{"formula": "Co2IrSi6", "sg": "P-3m1", "xc": "GGA-PBEsol", "density of states within about 0.2 eV of the Fermi level [states/eV per atom]": 0.319}
{"formula": "CoPt₂Al intermetallic", "sg": "P3m1, trigonal", "case": "P = 10 GPa", "xc": "GGA-PBEsol", "lattice constant a [Å]": 2.713, "lattice constant c [Å]": 8.259, "density [g/cm³]": 15.02, "mean distance to the nearest neighbour [Å]": 2.481, "mean distance from the Pt site to its 12 nearest neighbours [Å]": 2.710}